Formula & Case & Theory & C-O distance in the transition state (breaking bond) [Å] & Magnitude of the transition state's imaginary frequency (rigid slab) [cm-1] & Net Bader charge on the adsorbate in the transition state [e] & Zero-point correction to the forward barrier [eV] \\
\hline
COH* dissociation into OH* and C* on Mo(321) & - & rev-vdW-DF2 & 1.87 & 343 & -1.33 & -0.06 \\
conversion of surface-bound CH$_3$NC(CH$_3$)(O)NCH$_3$ to Me-amd and atomic oxygen adsorbates on ruthenium (10-15) & Me-amd: N,N'-dimethylacetamidinate & rev-vdW-DF2 & 1.94 & 251 & -1.16 & -0.05 \\